At the r²SCAN level, hcp Cu (space group P63/mmc) shows an electronic density of states near the Fermi level (within about 0.2 eV) of 0.309 states/eV per atom and an average electron speed at the Fermi level of 10.40 10⁵ m/s.
At the LDA level, PdAl2Ge2 (space group P-3m1) shows an electronic density of states near the Fermi level (within about 0.2 eV) of 0.332 states/eV per atom.
At the revPBE level, delta-TiN shows an electronic density of states near the Fermi level (within about 0.2 eV) of 0.425 states/eV per atom and an average electron speed at the Fermi level of 7.028 10⁵ m/s.
According to PW91, Ru2CuNi (space group Pmmm) (-1.5% biaxial strain in the (001) plane) has an electronic density of states near the Fermi level (within about 0.2 eV) of 1.122 states/eV per atom and an average electron speed at the Fermi level of 3.394 10⁵ m/s.
According to LDA, TiTaSiGe (space group Pmm2) (ε_[010] = -1%, uniaxial) has an electronic density of states near the Fermi level (within about 0.2 eV) of 0.532 states/eV per atom.
At the LDA level, PtNi7 (space group C2/m) shows an electronic density of states near the Fermi level (within about 0.2 eV) of 1.681 states/eV per atom, a spin polarization near EF of -71.32 % and a maximum local spin moment of 0.673 Bohr magnetons.
At the vdW-DF2 level, Ni3Co3Al2 (space group P-6m2) (with the lattice vectors of Ir3Co3Al2) shows an electronic density of states near the Fermi level (within about 0.2 eV) of 1.605 states/eV per atom, a spin polarization near EF of -70.90 % and a maximum local spin moment of 1.454 Bohr magnetons.
According to r²SCAN, TaZr2N3 (space group I4/mmm) (+4.5% uniaxial strain along [100]) has an electronic density of states near the Fermi level (within about 0.2 eV) of 0.379 states/eV per atom and a stress along the uniaxial loading direction (positive for tension) of 13.27 GPa.